Sr2Mg2GaSn (Pmc21) by LAK (remark: doubtful: it includes the strain energy of another functional's geometry) => alloy formation enthalpy from the Pnma parent compounds SrMgSn and SrMgGa 9.458 meV atom⁻¹
Ga₃Mg₄SnSr₄ (Pm) by DFT (LDA) (remark: doubtful: it includes the strain energy of another functional's geometry) => alloy formation enthalpy from the Pnma parent compounds SrMgSn and SrMgGa 5.326 meV atom⁻¹